First-principles data

TaZrC2 (P4/mmm) / LDA / cell volume per atom: 11.5 Å3/atom